DFT results

With PBEsol, we obtain for tetragonal TaIr$_{3}$Ga$_{2}$ (P4/mmm) (P = 5 GPa) an elastic stiffness coefficient c$_{44}$ of 135.2 GPa, a Poisson's ratio (Voigt–Reuss–Hill average) of 0.315, a longitudinal wave speed c$_{L}$ in a polycrystal of 5.074 km/s, a S-wave velocity of the polycrystalline material of 2.636 km/s and a θ$_{D}$^el of 363.9 K.

Calculations on tetragonal CsNa$_{2}$AgO$_{2}$ (I4/mmm) with MACE-MPA-0 (machine-learned potential) yield an elastic stiffness coefficient c$_{44}$ of 3.13 GPa and a Poisson's ratio (Voigt–Reuss–Hill average) of 0.371.

With Stillinger-Weber (force field), we obtain for trigonal HgZn$_{3}$Se$_{3}$Te (P3m1) an elastic stiffness coefficient c$_{44}$ of 20.63 GPa, a Poisson's ratio (Voigt–Reuss–Hill average) of 0.336, a longitudinal wave speed c$_{L}$ in a polycrystal of 3.982 km/s, a S-wave velocity of the polycrystalline material of 1.980 km/s and a θ$_{D}$^el of 225.8 K.

Calculations on Ba2Sc2Sn2O (I4/mmm) with PBEsol yield an elastic stiffness coefficient c$_{44}$ of 19.47 GPa, a Poisson's ratio (Voigt–Reuss–Hill average) of 0.224, a longitudinal wave speed c$_{L}$ in a polycrystal of 3.847 km/s, a S-wave velocity of the polycrystalline material of 2.294 km/s and a θ$_{D}$^el of 253.0 K.

Calculations on tetragonal CuAl$_{3}$P$_{2}$Se$_{2}$ (P-4m2) with MACE-MPA-0 (machine-learned potential) yield an elastic stiffness coefficient c$_{44}$ of 42.01 GPa, a Poisson's ratio (Voigt–Reuss–Hill average) of 0.312, a longitudinal wave speed c$_{L}$ in a polycrystal of 5.804 km/s, a S-wave velocity of the polycrystalline material of 3.034 km/s and a θ$_{D}$^el of 363.4 K.

With PET-OMAD-S (machine-learned potential), we obtain for tetragonal AgAlSiS$_{4}$ (I-4) an elastic stiffness coefficient c$_{44}$ of 26.52 GPa, a Poisson's ratio (Voigt–Reuss–Hill average) of 0.341, a longitudinal wave speed c$_{L}$ in a polycrystal of 4.510 km/s, a S-wave velocity of the polycrystalline material of 2.216 km/s and a θ$_{D}$^el of 267.2 K.

Calculations on rhombohedral Sr$_{3}$Bi$_{2}$Te$_{6}$ (R-3m) with MACE-MPA-0+D3(BJ) (machine-learned potential) yield an elastic stiffness coefficient c$_{44}$ of 31.86 GPa and a Poisson's ratio (Voigt–Reuss–Hill average) of 0.271.

With SevenNet-0 (machine-learned potential), we obtain for V2FeIr9 (P4/mmm) (remark: not the ground state) an elastic stiffness coefficient c$_{44}$ of 118.3 GPa, a Poisson's ratio (Voigt–Reuss–Hill average) of 0.364, a longitudinal wave speed c$_{L}$ in a polycrystal of 4.791 km/s, a S-wave velocity of the polycrystalline material of 2.214 km/s and a θ$_{D}$^el of 308.1 K.

With PET-OMAD-S+D3(BJ) (machine-learned potential), we obtain for trigonal Mg$_{3}$SSe$_{2}$ (P3m1) an elastic stiffness coefficient c$_{44}$ of 9.76 GPa, a Poisson's ratio (Voigt–Reuss–Hill average) of 0.390, a longitudinal wave speed c$_{L}$ in a polycrystal of 4.756 km/s, a S-wave velocity of the polycrystalline material of 2.020 km/s and a θ$_{D}$^el of 235.3 K.

Calculations on tetragonal GePb$_{4}$C$_{4}$Sn (I-4) with PBEsol yield an elastic stiffness coefficient c$_{44}$ of 67.05 GPa, a Poisson's ratio (Voigt–Reuss–Hill average) of 0.248, a longitudinal wave speed c$_{L}$ in a polycrystal of 4.132 km/s, a S-wave velocity of the polycrystalline material of 2.390 km/s and a θ$_{D}$^el of 291.5 K.

With MACE-MPA-0 (machine-learned potential), we obtain for Ta2Mo3C2N3 (P3m1) an elastic stiffness coefficient c$_{44}$ of 61.92 GPa, a Poisson's ratio (Voigt–Reuss–Hill average) of 0.361, a longitudinal wave speed c$_{L}$ in a polycrystal of 6.592 km/s, a S-wave velocity of the polycrystalline material of 3.073 km/s and a θ$_{D}$^el of 468.6 K.

Calculations on Hf2CAs (P63/mmc) (on the lattice of Hf2CSb) with SevenNet-0 (machine-learned potential) yield an elastic stiffness coefficient c$_{44}$ of 43.51 GPa, a Poisson's ratio (Voigt–Reuss–Hill average) of 0.303, a longitudinal wave speed c$_{L}$ in a polycrystal of 3.772 km/s, a S-wave velocity of the polycrystalline material of 2.005 km/s and a θ$_{D}$^el of 257.0 K.

With MACE-MPA-0 (machine-learned potential), we obtain for tetragonal CaCu$_{2}$GeS$_{4}$ (I-42m) an elastic stiffness coefficient c$_{44}$ of 22.29 GPa, a Poisson's ratio (Voigt–Reuss–Hill average) of 0.380, a longitudinal wave speed c$_{L}$ in a polycrystal of 4.550 km/s, a S-wave velocity of the polycrystalline material of 2.002 km/s and a θ$_{D}$^el of 244.4 K.

Calculations on tetragonal W$_{2}$CoPt$_{4}$Cu (P4/mmm) with SevenNet-0 (machine-learned potential) yield an elastic stiffness coefficient c$_{44}$ of 93.23 GPa, a Poisson's ratio (Voigt–Reuss–Hill average) of 0.380, a longitudinal wave speed c$_{L}$ in a polycrystal of 4.436 km/s, a S-wave velocity of the polycrystalline material of 1.949 km/s and a θ$_{D}$^el of 267.1 K.

In the lab, LaS (Fm-3m) shows a Debye temperature of 276 K (NaCl type, calorimetric, from specific heat at helium temperatures). With WC, we obtain for NaCl-type lanthanum monosulphide an elastic stiffness coefficient c$_{44}$ of 22.67 GPa, a Poisson's ratio (Voigt–Reuss–Hill average) of 0.296, a longitudinal wave speed c$_{L}$ in a polycrystal of 5.055 km/s, a S-wave velocity of the polycrystalline material of 2.720 km/s and a θ$_{D}$^el of 311.0 K.

With MACE-MPA-0 (machine-learned potential), we obtain for Pd9Ni2Se (P4/mmm) an elastic stiffness coefficient c$_{44}$ of 52.89 GPa, a Poisson's ratio (Voigt–Reuss–Hill average) of 0.370, a longitudinal wave speed c$_{L}$ in a polycrystal of 4.303 km/s, a S-wave velocity of the polycrystalline material of 1.956 km/s and a θ$_{D}$^el of 267.0 K.